CdI2-type SiS2 (P-3m1) | HSE06+D3(BJ) | computed widest band gap in the vicinity of the Fermi level: 2.216 eV | computed HOMO-LUMO gap: 2.216 eV
FrHO (Cmc21, #36) | HSE | computed widest band gap in the vicinity of the Fermi level: 4.621 eV | computed HOMO-LUMO gap: 4.621 eV
LiSr2Fe2N3 (C2/c, #15), In_Fe center, substituted fraction x = 1/8 | HSE | computed widest band gap in the vicinity of the Fermi level: 1.120 eV | computed HOMO-LUMO gap: 1.120 eV | net spin magnetization integrated over the cell: 3 μ_B | highest spin magnetic moment among all atomic sites: 3.167 μ_B
ScIn2Al2N5 (Cm, #8), In_Al^{0} center (site 2 of 2), supercell size: 30 atoms | r²SCAN | computed widest band gap in the vicinity of the Fermi level: 2.369 eV | computed HOMO-LUMO gap: 2.369 eV
Nb2Co2GaBi (I-42d, #122) | r²SCAN | computed widest band gap in the vicinity of the Fermi level: 1.100 eV | computed HOMO-LUMO gap: 1.100 eV
Mg2MnCl6, O_Cl center (next to 1 Mg and 2 Mn) in a sheet, substituted fraction x = 1/18 | vdW-DF-cx | computed widest band gap in the vicinity of the Fermi level: 1.106 eV | computed HOMO-LUMO gap: 0.351 eV
gamma-Na2MoO4 | LDA | computed widest band gap in the vicinity of the Fermi level: 4.076 eV | computed HOMO-LUMO gap: 4.076 eV; vs experiment: Na2MoO4 (Fd-3m): optical gap 4.57 eV (absorption edge from [F(R)hv]^2 plot, UV-Vis diffuse reflectance)
reidite (ZrSiO4), S_O center, substituted fraction x = 1/16 | GGA-PBEsol | computed widest band gap in the vicinity of the Fermi level: 2.968 eV | computed HOMO-LUMO gap: 2.968 eV; vs experiment: undoped ZrSiO4 (body-centred tetragonal, I41/amd): band gap 6.5 eV (approximate)
LaAgCdP2 (P3m1, #156), Ni_Ag center, substituted fraction x = 1/9 | HSE (remark: doubtful) | computed widest band gap in the vicinity of the Fermi level: 1.088 eV | computed HOMO-LUMO gap: 1.088 eV
hexagonal GeSb4Te7 (P-3m1, #164), Zr_Sb center (site 2 of 2), substituted fraction x = 1/16 | HSE | computed widest band gap in the vicinity of the Fermi level: 0.661 eV | computed HOMO-LUMO gap: 0.000 eV; vs experiment: GeSb4Te7 (amorphous): optical gap 0.5 eV (film, optical transmission)
In5Ga3Se5S3 (P3m1, #156), S_Ga^{0} center (site 3 of 3), supercell size: 48 atoms | RS-DDH | computed widest band gap in the vicinity of the Fermi level: 0.490 eV | computed HOMO-LUMO gap: 0.271 eV | net spin magnetization integrated over the cell: 1 μ_B | highest spin magnetic moment among all atomic sites: 0.237 μ_B
Pb8SSe6Te (Cmmm, #65) | r²SCAN | computed widest band gap in the vicinity of the Fermi level: 0.617 eV | computed HOMO-LUMO gap: 0.617 eV
Sb2Se2Te (R-3m, #166) | HSE | computed widest band gap in the vicinity of the Fermi level: 0.775 eV | computed HOMO-LUMO gap: 0.775 eV
β-GaS, Bi_S center, substituted fraction x = 1/16 | r2SCAN+rVV10+SOC | computed widest band gap in the vicinity of the Fermi level: 0.675 eV | computed HOMO-LUMO gap: 0.000 eV; vs experiment: undoped GaS (P63/mmc): band gap 2.5 eV
NaBeAs (P63/mmc, #194), Sr_Na center, substituted fraction x = 1/8 | HSE | computed widest band gap in the vicinity of the Fermi level: 1.561 eV | computed HOMO-LUMO gap: 0.000 eV
LiBaSb (P63/mmc, #194), V_Sb^{0} center, supercell size: 24 atoms | r²SCAN | computed widest band gap in the vicinity of the Fermi level: 0.499 eV | computed HOMO-LUMO gap: 0.000 eV